Task: estimate the r²SCAN result for a random alloy of Y0.233Ba0.767Si in Cmcm.
Answer: alloy formation energy relative to the end members 101.8 meV/atom, ΔH_mix/[x(1 − x)] 1.139 eV per shared site, density ρ 4.41 g/cm^3 and deviation from Vegard's law, (V − V_Vegard)/V_Vegard -0.2 %